First-principles data

compound  case  method  remark  result
fragmentation of Si(CH3)2(OC(CH3)(CHC(CH3)(O))) adsorbed on Ru(0001) into the surface species Si(CH3)2 and 2,4-pentanedionate  acac: acetylacetonate  harmonic transition-state theory on r2SCAN+rVV10//rev-vdW-DF2  the same calculation in rev-vdW-DF2 missed its lab check on barriers  log10(k_f/s⁻¹) at 200 °C 8.0; log10(k_f/s⁻¹) at 300 °C 8.9; log10(k_f/s⁻¹) at 400 °C 9.5; base-10 logarithm of the per-site reverse rate constant in s⁻¹ at 300 °C and unit coverages 8.5
gaseous NbO2Br  name: bromodioxoniobium  binary-encounter-Bethe (BEB) theory on Hartree-Fock orbitals with an ωB97M-V threshold  not checked against measurements; Hartree-Fock's electronic state may differ from DFT's  total cross section for ionization by electron impact at 12 eV 0.126 Å²; total cross section for ionization by electron impact at 15 eV 1.18 Å²; total cross section for ionization by electron impact at 20 eV 3.58 Å²; total cross section for ionization by electron impact at 30 eV 6.73 Å²; total cross section for ionization by electron impact at 50 eV 9.33 Å²; total cross section for ionization by electron impact at 70 eV 10.0 Å²
MoF2 on C-precovered Mo(110) (10.7 C/nm²)  1.12 nm² cell  rev-vdW-DF2  this method missed its lab check on clean surfaces; the surface itself rearranges; the layer rearranges into a higher form than its reference, and a lower one may exist; the layer has a lower arrangement that the search missed; may include a further rebuilding of the surface  formation energy relative to Mo(s), HF(g) and H2(g) -4.22 eV; change in adsorbate binding energy from the clean surface (positive = weakened, negative = strengthened) -2.29 eV
YCl2⁺ → Cl⁺ + YCl in the gas phase  -  ωB97M-V//ωB97X-D3(BJ)  not checked against measurements  0 K dissociation energy 11.29 eV
wurtzite AlN co-doped with Mg (25% of cation sites) and Ge (25% of cation sites)  stress-free, one quasi-random Al24Mg12Ge12N48 cell  DFT (PBEsol)  the same calculation in r2SCAN+rVV10 missed its lab check  in-plane optical dielectric constant (perpendicular to c) 4.99; ε_∞ parallel to c 5.20
Si adatom on HfSi(001) (FeB-type, Hf/Si-terminated)  ideal cut, lowest-energy termination  PBEsol + transition-state theory with r2SCAN vibrations  the same calculation in r2SCAN missed its lab check on pure metals' adatoms; a lower path may exist; this ideal face wouldn't be stable in equilibrium  log10 of the defect diffusion coefficient in cm²/s at 300 °C perpendicular to [010] -18.2
In2S3 monolayer (α-In2Se3 prototype)  at +1% biaxial strain, relaxed from a polar start, fourfold metal below and sixfold above  HSE06 on r2SCAN+rVV10 geometries  not checked against measurements  perpendicular 2D polarization P_⊥ (positive from bottom to top) -14.81 pC/m; electric potential of the vacuum above relative to the vacuum below -1.673 V
interstitial H2O (molecular or as 2 OH) in a-In-Ga-Zn-O with In:Ga:Zn = 4:1:1  at a site beside a void where it rests at charge 0 as two hydroxyls, with O bonded to In at 2.25 Å, In at 2.28 Å, In at 2.46 Å, and O bonded to In at 2.30 Å, In at 2.36 Å, In at 2.43 Å, In at 2.55 Å, Fermi level at the conduction band minimum, against water vapour  hybrid DFT (HSE06)  a learned potential made the glass; not checked against measurements, and a related check on crystals missed; without dispersion; one site in one model  formation energy at charge 0 -1.33 eV
wurtzite AlN doped with 16.7% Cr on the cation sites  stress-free, one quasi-random Al40Cr8N48 cell  hybrid DFT (HSE06)  not checked against measurements  a 3.149 Å; unit-cell parameter c 4.920 Å
clean copper (111) surface  reaction [C4H9S]* + MoCl5 → Cl* + [C4H9S]MoCl4 at a full inhibitor layer of butanethiol (bound by BuSH → C4H9S* + ½ H2; 6.1 per nm²), less one molecule per cell,, 1.48 nm² cell, gas at 10 Pa  transition-state theory on r2SCAN+rVV10  not checked against measurements; each molecule is taken to wait as the bound ion; from a constrained structure, not a true saddle; the top may be a constrained point on the way into the layer; with estimated vibrations  log10 of the reaction probability per surface collision at 400 °C 0.0
monolayer MoS2 on a polar monolayer of CuBiP2S6  2×2 on 1×1 cells, the polar layer strained to fit, the polar layer's dipole towards MoS2, which lies on its side with the Cu  rev-vdW-DF2  not checked against measurements  interlayer binding energy 18.04 meV/Å²; d_int (distance between the layers' facing atomic planes) 3.210 Å; electric potential of the vacuum above relative to the vacuum below 0.185 V
tetragonal (P42/nmc) ZrO2 with Ce on 12.5% of the cation sites, with the dopants filling adjacent cation planes in turn, normal to the polar phase's b axis  stress-free, Zr28Ce4O64 cell  DFT (r2SCAN)  not checked against measurements  calculated E_gap (counting any defect levels) 2.6 eV
orthorhombic antipolar HfO2 (space group No. 61, Pbca) containing uncompensated oxygen vacancies on 3.12% of the O sublattice  stress-free, Hf32O62 cell  DFT (r2SCAN)  not checked against measurements  ΔE relative to the polar Pca2_1 phase -16.4 meV per formula unit
the reaction Ir(CO)* → Ir* + CO* on Ir(211)  -  harmonic transition-state theory on rev-vdW-DF2  this method missed its lab check on barriers  log10(k_f/s⁻¹) at 200 °C 8.0; log10(k_f/s⁻¹) at 300 °C 8.8; log10(k_f/s⁻¹) at 400 °C 9.3; base-10 logarithm of the per-site reverse rate constant in s⁻¹ at 300 °C and unit coverages 8.5
gas-phase dissociative electron attachment e⁻ + ZnH(iPr) → ZnH + iPr⁻  -  ωB97M-V//ωB97X-D3(BJ)  not checked against measurements  0 K thermochemical threshold energy 2.93 eV
α-cristobalite SiO2(101) with 4.9 single silanols per nm²  Cl atom (in ClH2HfO2; bonded to Hf; accepting an H bond from O) of the adsorbed product of the step O-HfCl2(OH)* + H2O → O-HfCl(OH)2* + HCl (earlier: HfCl4 binds at O-H and loses Cl as HCl, then H2O replaces the grafted group's Cl with OH, releasing HCl), coverage 0.61 per nm²  HSE06 ΔSCF on r2SCAN+rVV10 geometries  not checked against measurements; the product may have lower forms  Cl 2p3/2 core-electron binding energy shift (ΔCEBE) relative to Cl bound to Hf in an isolated HfCl4 molecule -1.20 eV